Calculated properties

r²SCAN predicts that the (101) surface of LaBiSe (P4/nmm) has a specific surface energy of 0.54 J/m^2.
r²SCAN predicts that the orthorhombic Mn₃Fe (114) surface (Immm, #71) has a specific surface energy of 2.17 J/m^2.
r²SCAN predicts that the orthorhombic MgCdSeS (010) surface (Pna2₁, #33) has a specific surface energy of 0.46 J/m^2.
r2SCAN+rVV10 predicts that the LiNbO3-type PbZnO₃ (011̄2) surface (R3c, #161) (remark: may be polar) has a specific surface energy of 1.47 J/m^2.
rev-vdW-DF2 predicts that the monoclinic ScTeSe₄ (110) surface (C2/m, #12) has a specific surface energy of 0.28 J/m^2.
r2SCAN+rVV10 predicts that the cubic Mo₃Zn₂N (210) surface (P4₁32, #213) has a specific surface energy of 2.66 J/m^2.
r²SCAN gives the rhombohedral Pt₉Ag₁₇Ge (101̄1) surface (R3m, #160) a specific surface energy of 1.09 J/m^2.
r²SCAN predicts that the monoclinic MgB₂O₄ (012) surface (P2₁/c, #14) has a specific surface energy of 1.18 J/m^2.
r²SCAN predicts that the tetragonal Ce₂InO₂ (103) surface (I4/mmm, #139) has a specific surface energy of 0.63 J/m^2.
r2SCAN+rVV10 predicts that the rhombohedral Ag₂Te₂Se (100) surface (R3̄m, #166) has a specific surface energy of 0.44 J/m^2.
r2SCAN+rVV10 predicts that the trigonal HgBiAs (011̄2) surface (P3m1, #156) (remark: perhaps lowered by a distortion) has a specific surface energy of 0.47 J/m^2.
r²SCAN gives the tetragonal Tb₂TiAl₉ (001) surface (P4/mmm, #123) a specific surface energy of 1.30 J/m^2.
r²SCAN gives the (111) surface of MnFe (Pmma) (remark: perhaps lowered by a distortion) a specific surface energy of 1.68 J/m^2.
r²SCAN predicts that the tetragonal La₂Ni₂In (201) surface (P4/mbm, #127) (no spin) has a specific surface energy of 0.89 J/m^2.
r2SCAN+rVV10 predicts that the tetragonal Zr₂Si (111) surface (I4/mcm, #140) has a specific surface energy of 2.42 J/m^2.
LDA gives the trigonal Ti₃NbIn₂N₂ (011̄1) surface (P3m1, #156) a specific surface energy of 1.97 J/m^2.
LDA gives the orthorhombic ThWSi₂ (112) surface (Pnma, #62) a specific surface energy of 1.80 J/m^2.
r²SCAN gives the tetragonal ErPO₄ (100) surface (I4₁/amd, #141) a specific surface energy of 0.80 J/m^2.
r²SCAN predicts that the trigonal SrMg₂N₂ (0001) surface (P3̄m1, #164) has a specific surface energy of 1.06 J/m^2.
r²SCAN predicts that the monoclinic Cd₃V₂O₈ (101̄) surface (P2₁, #4) has a specific surface energy of 0.72 J/m^2.
r²SCAN predicts that the hexagonal CaCuAs (101̄3) surface (P6₃/mmc, #194) has a specific surface energy of 1.01 J/m^2.
r2SCAN+rVV10 gives the monoclinic Li₂In₂GeSe₆ (110) surface (Cc, #9) a specific surface energy of 0.38 J/m^2.
r2SCAN+rVV10 predicts that the (11-20) surface of Ce2FeRu3 (R-3m) has a specific surface energy of 1.71 J/m^2.
r²SCAN predicts that the orthorhombic SmCu₆In₆ (011) surface (Immm, #71) has a specific surface energy of 1.04 J/m^2.